Computed values

[optB88-vdW//rev-vdW-DF2] CCC(a) → C2(a) + C(a) on the molybdenum (321) surface (remark: not checked against measurements): reaction energy (each species adsorbed separately) = -0.50 eV
[RPBE//rev-vdW-DF2] the reaction SiI* → I* + Si* on Si-terminated tetragonal WSi2(112) (remark: not checked against measurements): reaction energy (each species adsorbed separately) = -0.54 eV
[rev-vdW-DF2] reaction TaCp2* → Ta(Cp)* + (Cp)* on Si-terminated TaSi2(10-12) (remark: this method puts whole depositions too far uphill): reaction energy (each species adsorbed separately) = -1.14 eV
[PBE0-D3(BJ) on r²SCAN+rVV10 geometries] non-crystalline Si₄O₅N₂, reaction Si-O + NH3 → Si-NH2 + H-O of one molecule with one Si-O bond, site selected as typical, Si–O distance 1.62 Å, first shell of 3 O and 1 N for the attacked Si and 2 Si for the leaving O, Si–O–Si = 124° (remark: the same calculation in r2SCAN+rVV10 missed its lab check on reaction energies; a learned potential made the glass; other bonds change too; the attacked bond doesn't fully break): reaction energy (from the free gas and the empty glass, negative if favourable) = 1.36 eV
[r²SCAN+rVV10] amorphous SiO₂ surface with an OH density of 4.1 nm⁻², reaction O-H* + O-TaCl4* → (O)2TaCl3* + HCl (later ligand exchange; following O-H* + TaCl5 → O-TaCl4* + HCl; the grafted Ta is bonded to one O and one OH of the surface), 1.45 nm² supercell (remark: not checked against measurements; one patch of a glass that a learned potential made): reaction energy (to the separated products) = 0.90 eV, reaction energy (to the separated products, at the best site found) = 0.72 eV, reaction energy (to the adsorbed products, before desorption) = 0.43 eV, desorption energy of the gaseous product = 0.48 eV
[RPBE//rev-vdW-DF2] O₂* → 2 O* on C₂H₅-precovered Ru(0001) (2.9 C₂H₅/nm²), supercell area of 1.02 nm² (remark: not checked against measurements; an adsorbed state may be short-lived; it may split as it lands; the search may have missed a lower arrangement of the layer): reaction energy (each species adsorbed separately) = -3.60 eV
[optB88-vdW//rev-vdW-DF2] surface reaction CH₃Cl* → CH₃* + Cl* on the Al-terminated γ-TiAl(110) surface (remark: not checked against measurements): reaction energy (each species adsorbed separately) = -1.34 eV
[RPBE//r²SCAN+rVV10] bare tungsten(110), reaction C4H12NSi* + H2 → C4H13NSi + H* at a full inhibitor layer of bis(dimethylamino)dimethylsilane (bound by SiMe2(NMe2)2 → SiC4H12N* + C2H6N*; 1.3 per nm²), surface cell area 1.48 nm² (remark: r2SCAN+rVV10 missed its lab check on layers' densities and losses): reaction energy (from the separated reactants to the separated products) = -0.24 eV
[rev-vdW-DF2] cyclo[C(CH₂CH₃)(SiH₃)CHCHCHCH]* -> cyclo[C(CH₂CH₃)(SiH₂)CHCHCHCH]* + H* on Si-terminated CoSi₂(111) (remark: not checked against measurements): reaction energy (each species adsorbed separately) = -1.06 eV
[rev-vdW-DF2] reaction NH* + O* → OH* + N* on Si-terminated C49-TiSi2(021) (axes a < c < b) (remark: not checked against measurements): reaction energy (each species adsorbed separately) = 0.35 eV
[rev-vdW-DF2] the reaction TiF4* + AlCl3* → AlCl3F* + TiF3* on Al-terminated Al3Ti(110) (remark: this method puts whole depositions too far uphill): reaction energy (each species adsorbed separately) = 0.87 eV
[optB88-vdW//rev-vdW-DF2] Al–N(CH₃)₂ bond scission in Al(N(CH₃)₂)2Cl* yielding Al(N(CH₃)₂)Cl* and N(CH₃)₂* on the Al/Ir-terminated IrAl(110) slab (remark: this method puts whole depositions too far uphill): reaction energy (each species adsorbed separately) = 0.23 eV
[rev-vdW-DF2] reaction Ir(EtCp)(cod)* → Ir(cod)* + (EtCp)* on Ir(111), cod: 1,5-cyclooctadiene (remark: this method puts whole depositions too far uphill): reaction energy (each species adsorbed separately) = -2.85 eV
[rev-vdW-DF2//r²SCAN+rVV10] bare copper(111), reaction benzotriazole → C6H4N3* + H* (by C-H scission), surface cell area 0.88 nm² (remark: not checked against measurements): reaction energy (from the separated reactants to the adsorbed products) = -0.29 eV
[HSE06-D3(BJ)//r²SCAN+rVV10] Cu₂O(100) with 5.6 bridging OH/nm² (model of native copper oxide), reaction MoO2Br2 → MoO2Br* + Br* (with one of the surface's OH pulled off it and onto the Mo), surface cell area 1.43 nm² (remark: not checked against measurements): reaction energy (from the separated reactants to the adsorbed products) = -2.13 eV
[rev-vdW-DF2//r²SCAN+rVV10] NH₂/NH-terminated amorphous Si₃N₄ (4.3 NH₂/nm², 4.3 NH/nm²), reaction N-H* + MoO2Cl2 → N-MoO2Cl* + HCl at a full inhibitor layer of HCOOH (bound by HCOOH + NH2* → CHO2* + NH3; 4.3 per nm²), surface cell area 1.16 nm² (remark: not checked against measurements; its edge-sharing tetrahedra may be unusually reactive; one patch of a glass that a learned potential made; the slab has a lower form): reaction energy (from the separated reactants to the adsorbed products) = -0.43 eV
[rev-vdW-DF2] the reaction Ru(Me-amd)2(CO)* → Ru(Me-amd)(CO)* + Me-amd* on Ru/Si-terminated CsCl-type RuSi(110), Me-amd: N,N'-dimethylacetamidinate (remark: this method puts whole depositions too far uphill): reaction energy (each species adsorbed separately) = -0.18 eV
[r²SCAN+rVV10//rev-vdW-DF2] elementary step CHCHCHCHCHC* + O* → CCHCHCHCHC* + OH* on Rh(111) (remark: not checked against measurements; the slab's lower magnetic state isn't used): reaction energy (each species adsorbed separately) = 0.05 eV
[r²SCAN on r²SCAN+rVV10 geometries] non-crystalline Hf₂Si₂O₅N₂, reaction Si-O + HF → Si-F + H-O of one molecule with one Si-O bond, site selected as typical, Si–O distance 1.63 Å, first shell of 1 O and 3 N for the attacked Si and 2 Si for the leaving O, Si–O–Si = 132° (remark: the same calculation in r2SCAN+rVV10 missed its lab check on reaction energies; a learned potential made the glass; the search is unsure in glasses with a metal; the molecule splits at another bond first; the attacked bond doesn't fully break): reaction energy (from the free gas and the empty glass, negative if favourable) = 0.30 eV
[r²SCAN+rVV10] Si₀.₅Ge₀.₅(100)-(2×1):F (one F per dimer atom), etch step (*Ge)(*GeF)(*Si)SiF + F2(g) → (*Ge)(*GeF)SiF2 + *SiF (F2 breaking the Si-Si back bond), Si site with initial bond lengths Si–F 1.59 Å, Si–Si 2.35 Å, Si–Ge 2.39 and 2.47 Å, cleavage of the 2.35 Å bond, 1.22 nm² surface cell (remark: not checked against measurements; one random arrangement of the alloy): reaction energy (from the separated reactants to the product) = -7.37 eV
[PBE0-D3(BJ) on r²SCAN+rVV10 geometries] non-crystalline GeO₂, reaction Ge-O + H2O → Ge-OH + H-O of one molecule with one Ge-O bond, one representative site, d(Ge–O) = 1.75 Å, ∠Ge–O–Ge = 132°, attacked Ge bound to 4 O, leaving O to 2 Ge (remark: the same calculation in r2SCAN+rVV10 missed its lab check on reaction energies; a learned potential made the glass; the attacked bond doesn't fully break): reaction energy (from the free gas and the empty glass, negative if favourable) = 0.30 eV
[ωB97M-V//r²SCAN+rVV10] Si(111) with every top Si atom bearing a single H, etch step (*Si)SiHF2 → *SiF + SiHF(g) (SiHF leaving), 1.15 nm² supercell (remark: r2SCAN+rVV10 missed its lab check on desorption): reaction energy (to the separated products) = 2.62 eV
[rev-vdW-DF2 on r²SCAN+rVV10 geometries] non-crystalline LaAlO₃, reaction La-O + HF → La-F + H-O of one molecule with one La-O bond, attack at La in 8-fold O coordination, breaking a typical 2.5 Å bond to O, which has 1 Al and 3 La nearest neighbors and bond angles of 92°, 98° and 104° with that bond (remark: the same calculation in r2SCAN+rVV10 missed its lab check on reaction energies; a learned potential made the glass; other bonds change too; the search is unsure in glasses with a metal; the molecule falls apart with no barrier): reaction energy (from the free gas and the empty glass, negative if favourable) = -0.92 eV
[rev-vdW-DF2//r²SCAN+rVV10] Nb(110) with 7.3×10¹⁴ F/cm² on its terrace, etch step *NbF2 + *F → NbF3(g) (the Nb is an adatom, and takes F from the terrace), 1.23 nm² supercell (remark: not checked against measurements; the open-shell product is less sure): reaction energy (to the separated products) = 3.72 eV, desorption energy of the gaseous product = 3.10 eV
[r²SCAN+rVV10//rev-vdW-DF2] splitting of chemisorbed SiBr₂ into adsorbed SiBr and a bromine adatom on Si-terminated MoSi₂(112) with the tetragonal structure (remark: not checked against measurements; the surface itself rearranges): reaction energy (each species adsorbed separately) = -0.35 eV
[rev-vdW-DF2//r²SCAN+rVV10] amorphous HfO₂ surface with an OH density of 6.7 nm⁻², reaction O-H* + HfI4 → O-HfI3* + HI at a full inhibitor layer of butylphosphonic acid (bound by BuPO3H2 + OH* → PC4H10O3* + H2O; 3.3 per nm²), surface cell area 1.19 nm² (remark: not checked against measurements; one patch of a glass that a learned potential made): reaction energy (from the separated reactants to the separated products) = -0.37 eV
[rev-vdW-DF2] *Hf(NH)Br → *HfNBr + *H on the Hf/N-terminated HfN(100) facet (remark: this method puts whole depositions too far uphill; the program warned about an electronic state): reaction energy (each species adsorbed separately) = 0.49 eV
[rev-vdW-DF2//r²SCAN+rVV10] otherwise H-covered 4H-SiC(0001), reaction SiH3* + H* → SiH2* + H2(g) (elimination from an adsorbed fragment; the group's H leaves with the other site's H, and its Si atom bonds to that site) at two neighbouring top atoms (Si-SiH3 and Si-H), 0.98 nm² cell (remark: not checked against measurements): reaction energy (to the separated products) = 1.35 eV, reaction energy (to the adsorbed products, before desorption) = 1.31 eV, desorption energy of the gaseous product = 0.05 eV
[optB88-vdW//rev-vdW-DF2] CCCCC(ads) → CCCC(ads) + C(ads) on Si-terminated Mo₃Si(110) (remark: not checked against measurements): reaction energy (each species adsorbed separately) = 1.01 eV
[PBE0-D3(BJ) on r²SCAN+rVV10 geometries] non-crystalline Al₂O₃, reaction Al-O + H2O → Al-OH + H-O of one molecule with one Al-O bond, attack on Al bonded to 4 O, cleaving one typical 1.79 Å bond to O that links 3 Al, at 125° and 134° to that bond (remark: the same calculation in r2SCAN+rVV10 missed its lab check on reaction energies; a learned potential made the glass; other bonds change too; the search is unsure in glasses with a metal; the attacked bond doesn't fully break): reaction energy (from the free gas and the empty glass, negative if favourable) = 0.44 eV
[rev-vdW-DF2//r²SCAN+rVV10] wurtzite-type CoO(0001) surface with a bridging OH coverage of 5.7 nm⁻² (model of the native oxide of Co), reaction [C5H7O2]* + Hf(NMe2)4 → NMe2* + [C5H7O2]Hf(NMe2)3* (Hf(NMe2)4 = tetrakis(dimethylamido)hafnium) at a full inhibitor layer of acetylacetone (enol) (bound by Hacac + OH* → C5H7O2* + H2O; 2.8 per nm²), surface cell area 1.40 nm² (remark: not checked against measurements; a surface atom is drawn up, over an unknown barrier; other bonds change too; this method nearly closes the oxide's gap): reaction energy (from the separated reactants to the adsorbed products) = 0.50 eV
[rev-vdW-DF2] decomposition of adsorbed Ru(CH₃NC(CH₃)NCH₂) to an adsorbed Ru atom and adsorbed CH₃NC(CH₃)NCH₂ on the Al-terminated (100) surface of RuAl (remark: this method puts whole depositions too far uphill): reaction energy (each species adsorbed separately) = 0.08 eV